Simulation summary

HSE06 predicts that Tl5SbS4Cl2 (Amm2, #38) has a theoretical least direct gap of 2.21 eV, a theoretical band gap with spin-orbit coupling of 1.78 eV and a theoretical least direct gap with spin-orbit coupling of 2.10 eV.

HSE06 predicts that KRhSeS (R3m) has a theoretical least direct gap of 2.21 eV and a theoretical band gap with spin-orbit coupling of 1.98 eV.

HSE06 gives Y2CoCrO6 (P21/c) a theoretical least direct gap of 3.32 eV.

HSE06 predicts that TlICl (I4/mmm) has a theoretical least direct gap of 2.59 eV, a theoretical band gap with spin-orbit coupling of 2.22 eV and a theoretical least direct gap with spin-orbit coupling of 2.23 eV.